Simulation summary

According to rev-vdW-DF2, Zr3SnSe2Te6 (P2/m) has a N(E) within ~0.4 eV of E_F of 0.444 states/eV per atom.
At the GGA-PBEsol level, orthorhombic VW3O8 (Immm, No. 71) (-3.6% uniaxial strain along [001], other dimensions held) shows a N(E) within ~0.4 eV of E_F of 0.387 states/eV per atom, a spin polarization near the Fermi level of 3.51 %, a largest local magnetic moment (spin contribution) of 0.637 μB, a strain-induced change in total energy of 31.64 meV atom⁻¹ and a longitudinal stress in uniaxial tension (+) or compression (−) of -26.81 GPa.
According to r²SCAN, monoclinic PdPtBi2O8 (P2/m, No. 10) (-0.5% biaxial strain in the (100) plane) (remark: doubtful: the cells may differ in a second way, such as a distortion that only some of them made, so their differences needn't come from the stated change) has a N(E) within ~0.4 eV of E_F of 0.316 states/eV per atom.
According to LDA, monoclinic W17O47 (P2/m, No. 10) has a N(E) within ~0.4 eV of E_F of 0.216 states/eV per atom.
At the LDA level, TaW3S5Te3 (Pm) shows a N(E) within ~0.4 eV of E_F of 0.362 states/eV per atom.
At the HSE level, monoclinic Co3PtSe4S4 (C2/m, No. 12) shows a N(E) within ~0.4 eV of E_F of 0.336 states/eV per atom.
At the GGA-PBEsol level, orthorhombic Ni8Al2P (Immm, No. 71) (+2.4% uniaxial strain along [100], other dimensions held) shows a N(E) within ~0.4 eV of E_F of 0.766 states/eV per atom, a strain-induced change in total energy of 6.404 meV atom⁻¹ and a longitudinal stress in uniaxial tension (+) or compression (−) of 7.704 GPa.
At the GGA-PBEsol level, hexagonal Ni9InSn2 (P-6m2, No. 187) shows a N(E) within ~0.4 eV of E_F of 1.372 states/eV per atom, a spin polarization near the Fermi level of -43.99 % and a largest local magnetic moment (spin contribution) of 0.654 μB.